With HSE06, we obtain for a neutral vacancy on the P sublattice (V_P) (site 3 of 4) in In₅NP₄ (space group Cm, no. 8) (30-atom cell) (remark: doubtful) a net spin moment of the cell of 0.500 μB and a largest spin moment on one atom of 0.066 μB. With r2SCAN+rVV10, we obtain for Ag at the Co position (Ag_Co) in C15 TiCo₂ (space group Fd3̄m, no. 227) (1 in 16) a density of states within about 0.4 eV of the Fermi level of 1.318 states/eV per atom. Calculations on a neutral Fe antisite on the Ga site (Fe_Ga) (next to 5 Fe, 5 Ga and 2 Sc) in ScFe₅Ga₇ (space group Imm2, no. 44) (26-atom cell) with HSE06 yield a density of states within about 0.4 eV of the Fermi level of 0.304 states/eV per atom, a spin polarisation near the Fermi level of -19.14 %, a net spin moment of the cell of 28.29 μB and a largest spin moment on one atom of 3.073 μB. With r²SCAN, we obtain for ZnW₂Cu₁₂ (space group C2/m, no. 12) a density of states within about 0.4 eV of the Fermi level of 0.406 states/eV per atom and an energy of mixing from WCu4 and ZnCu4 in the R-3m structure of 6.084 meV/atom. With HISS+SOC, we obtain for the (110) surface of Cs2SrSn2S4 (space group C2/m) (7.9 Å film) an ionization energy of 4.5 eV. Calculations on a neutral vacancy on the Bi sublattice (V_Bi) (site 1 of 2) in KBi₂SbO₆ (space group R3, no. 146) (40-atom cell, from the pure elements) with SevenNet-l3i5 (machine-learned potential) yield a defect formation energy of 4.8 eV. Calculations on a neutral W-on-Mg antisite in Mg2WRh3 (space group P4/mmm) (24-atom cell) with PBEsol yield a density of states within about 0.4 eV of the Fermi level of 0.518 states/eV per atom. With EV93, we obtain for a neutral Br vacancy in CuFeCl3Br (space group P1) (24-atom cell) (remark: doubtful) a net spin moment of the cell of 0.124 μB and a largest spin moment on one atom of 3.647 μB. Calculations on Ge2Si (space group Cmc21) with HSE06 yield a lattice constant a of 11.81 Å, a lattice constant b of 6.818 Å, a lattice constant c of 6.500 Å, a density of 4.399 g/cm³, a mean distance to the nearest neighbour of 2.405 Å and a shortest distance between two atoms other than H of 2.395 Å. With HSEsol, we obtain for the (110) facet of ScZrRh₂ (space group Fm3̄m, no. 225) (6.8 Å film) (remark: doubtful: it includes the strain energy of another functional's geometry) a surface energy of 1.8 J/m2. Calculations on Si at the Ga position (Si_Ga) (7-fold site) in Ba₄Ga₂O (space group P2₁/m, no. 11) (1 in 8) with HSE06 yield a density of states within about 0.4 eV of the Fermi level of 0.596 states/eV per atom. With PBEsol, we obtain for Zr₃GeO₈ (space group P4̄3m, no. 215) a mean electronic relative permittivity of 5.305, a long-wavelength refractive index (mean over directions) of 2.303 and a birefringence (extraordinary less ordinary index) of 0.000. Calculations on a neutral Ag vacancy (site 3 of 4) in Ag4Al3 (space group P1) (28-atom cell) with HSE06 yield a density of states within about 0.4 eV of the Fermi level of 0.259 states/eV per atom. Calculations on Si at the Al position (Si_Al) (site 2 of 2) in Al₄TiGeO₁₀ (space group Amm2, no. 38) (25% Si) with DD-RSH-CAM (remark: doubtful) yield a computed widest gap near the Fermi level of 4.106 eV, a net spin moment of the cell of 0.500 μB and a largest spin moment on one atom of 0.389 μB. Calculations on Sc₃Pd₂Ag (space group P4/mmm, no. 123) with PBEsol yield a density of states within about 0.4 eV of the Fermi level of 0.791 states/eV per atom. With r²SCAN, we obtain for Cu at the Ga position (Cu_Ga) in Ba₂GaAl (space group R3m, no. 160) (1 in 7) a lattice constant a of 4.499 Å, a lattice constant c of 27.75 Å, a mean distance from the doped site to its 3 nearest neighbours of 2.558 Å and a change in volume per atom of -0.301 %. Calculations on a neutral Fe vacancy in FeIr6Pt (space group P4/mmm) (32-atom cell) with r2SCAN+rVV10 (remark: doubtful) yield a net spin moment of the cell of 8.349 μB. Calculations on the (100) facet of Cu₇GaSi₂ (space group I4/mmm, no. 139) (5.9 Å film) with LDA yield a work function of 4.9 eV. With PBEsol, we obtain for WMoIrAg (space group Pmma) a volume of 15 Å³/atom. With r²SCAN, we obtain for a neutral Al interstitial in Zr6AlTe2 (space group P31m) (27-atom cell) a largest shift of a host atom of 1.234 Å. Calculations on the (010) facet of Fe₂Co₂Al₇ (space group C2/m, no. 12) (7.4 Å film) with MS1 yield a density of states within about 0.2 eV of the Fermi level of 0.337 states/eV per atom, a spin polarisation near the Fermi level of 7.14 % and a largest spin moment on one atom of 1.562 μB. With r²SCAN, we obtain for a neutral Ru antisite on the Al site (Ru_Al) (next to 8 Al, 4 Co, 1 Cu and 1 Ru) in RuCo₃CuAl₃ (space group P4mm, no. 99) (32-atom cell, from the pure elements) a defect formation energy of 0.4 eV. With r²SCAN, we obtain for a two-dimensional (2D) nanosheet of SnPS₃ (space group R3̄, no. 148) (2 layers) an ionization energy of 5.9 eV. Calculations on the (001) facet of HfNb₂Ge (space group Cmcm, no. 63) (6.1 Å film) with r²SCAN yield a work function of 4.1 eV.